Formula, Symmetry, Case, Method, Remark, Result
K2CdSnS4, I-42m, -, DFT (PBEsol), -, volume 24.8 Å³/atom
monoclinic HfCo4Zn8, "C2/m, monoclinic", "neutral interstitial H atom, 26-atom simulation cell, with respect to the elemental phases", BEEF-vdW, doubtful: it includes the strain energy of another functional's geometry, formation energy 0.19 eV
Cd7ZnSeTe7, R3m, "neutral Cd vacancy (site 3 of 7), 48-atom cell", DFT (r2SCAN), -, mean outward shift of the defect site's first shell of neighbours -0.266 Å; largest shift of a host atom 0.288 Å
Pd5SnTe2, -, nanosheet, rev-vdW-DF2, -, work function 4.35 eV
Y2GeCl2, -, "S at the Cl position in a sheet, 1/14 substitution", DFT (PBEsol), -, substitution energy 0.79 eV
tetragonal SrRhGe3, "I4mm, tetragonal", "(1 0 0) surface plane, 8.8 Å thick film", DFT-LDA, doubtful: it includes the strain energy of another functional's geometry, surface energy 1.08 J/m2
tetragonal Cu2HgSiS4, "I-42m, tetragonal", -, DFT (PBEsol), -, elastic constant C13 71.31 GPa; elastic constant C33 105.4 GPa; elastic constant C44 39.68 GPa; Poisson's ratio (Hill average) 0.340; longitudinal speed of sound in a polycrystal 4.845 km/s; transverse speed of sound in a polycrystal 2.384 km/s
HfPtNiZn, I-4m2, "(100) surface, 9.9 Å film", HSEsol, -, density of states within about 0.2 eV of the Fermi level 0.498 states/eV per atom
tetragonal YZnSbO, "P4/nmm, tetragonal", "(1 0 0) surface plane, 6.1 Å thick film", DFT (r2SCAN), -, surface energy 0.87 J/m2
tetragonal Ag9In2Bi, "P4/mmm, tetragonal", "neutral In self-interstitial, periodic cell with 24 atoms", DFT (r2SCAN), -, largest shift of a host atom 1.256 Å
V12MoW, P-1, -, DFT-LDA, doubtful: it includes the strain energy of another functional's geometry, energy of mixing from V6Mo and V6W in the C2/m structure 0.028 meV/atom
orthorhombic Pt2Ge, "Pnma, orthorhombic", -, DFT (r2SCAN), -, volume 15.7 Å³/atom
tetragonal HfFePd6, "P4/mmm, tetragonal", "neutral Pd-on-Hf antisite, 32-atom simulation cell, with respect to the elemental phases", DFT (r2SCAN), -, formation energy 3.55 eV
SnGe5, P21/m, "(001) surface, 10.1 Å film, hydrogen-capped", HISS, doubtful: this k-mesh is coarse for a metal, ionization potential 4.89 eV
tetragonal zircon BiVO4, I41/amd, "Co substituting for V, 1 in 6", PBEsol+SOC, "doubtful: the moment doesn't fit the electron count, so bands are partly filled on this k-mesh", "net spin moment of the cell 3.307 μB; largest spin moment on one atom 1.972 μB; largest orbital moment on one atom, in size 0.036 μB"
Nb8Co, I4/mmm, "(100) surface, 14.4 Å film", HISS, -, density of states within about 0.2 eV of the Fermi level 0.713 states/eV per atom; spin polarisation near the Fermi level 4.11 %; largest spin moment on one atom 1.896 μB
MgZn3Se4, P-43m, "neutral Mg vacancy, 32-atom cell", DFT (r2SCAN), "doubtful: the moment doesn't fit the electron count, so bands are partly filled on this k-mesh", calculated widest gap near the Fermi level 1.968 eV; calculated gap between filled and empty levels 0.000 eV
C15 TiCo2, -, "Cu at the Ti position, 1/8 substitution", WC, -, density of states within about 0.4 eV of the Fermi level 1.398 states/eV per atom
monoclinic Pt9Ge5As, "Pm, monoclinic", near pair, DFT (r2SCAN), -, density of states within about 0.4 eV of the Fermi level 0.370 states/eV per atom
tetragonal Pd5SnGe, "P4/mmm, tetragonal", -, hybrid DFT (HSE06), -, density of states within about 0.4 eV of the Fermi level 0.164 states/eV per atom
trigonal BaMg2FeH8, "P-3m1, trigonal", "neutral H vacancy (1-fold site), periodic cell with 36 atoms", hybrid DFT (HSE06), -, calculated widest gap near the Fermi level 2.194 eV; calculated gap between filled and empty levels 2.194 eV; net spin moment of the cell 1 μB; largest spin moment on one atom 0.496 μB
orthorhombic Hg3STe2, "Imm2, orthorhombic", "(1 0 0) surface plane, 6.7 Å thick film", optPBE-vdW, -, calculated smallest direct gap 0.668 eV
monoclinic Ba4LiCu2AgAs4, "Cm, monoclinic", -, sX-LDA, -, calculated band gap 0.49 eV
orthorhombic V12AuGa3, "Pmmm, orthorhombic", "neutral Au-on-Ga antisite (site 1 of 2), periodic cell with 32 atoms", r²SCAN+SOC, -, density of states within about 0.4 eV of the Fermi level 1.226 states/eV per atom